First-principles data

ordered Ba$_{0.2}$Ca$_{0.8}$O in C2/m was studied in vdW-DF-cx, where its harmonic average of the effective mass of holes over crystal directions equals 0.994 m_0.
Within PBEsol, Zr$_2$Cu$_4$Se$_3$S$_3$ in Cm (remark: doubtful: the gap is so narrow that the bands may be inverted) is found to have a harmonic average of the effective mass of holes over crystal directions of 0.492 m_0.
IrSnNaH$_6$ in P3m1 was studied in PBEsol, where its harmonic average of the effective mass of holes over crystal directions equals 0.681 m_0, its Hill-averaged shear modulus G$_H$ equals 4.35 GPa, its aggregate Young's modulus Y (VRH) equals 12.28 GPa, its elastic constant C$_{11}$ equals 49.52 GPa and its elastic constant C$_{12}$ equals 34.67 GPa.
InCdPSe in R3m was studied in r2SCAN, where its harmonic average of the effective mass of holes over crystal directions equals 0.179 m_0, its Hill-averaged shear modulus G$_H$ equals 24.30 GPa, its aggregate Young's modulus Y (VRH) equals 64.17 GPa, its elastic constant C$_{11}$ equals 97.94 GPa and its elastic constant C$_{12}$ equals 41.86 GPa.